Simulation summary

| compound | space group | system | theory | result |
|---|---|---|---|---|
| YRu2 | P63/mmc | (10-10) surface, 13.5 Å film | r²SCAN | density of states N(E) averaged over approximately EF ± 0.2 eV 1.173 states/eV per atom |
| intermetallic Ti₂WNi | P4/mmm | (110) face, film 10.9 angstroms in thickness | DFT-LDA | E_vac − EF 4.58 eV |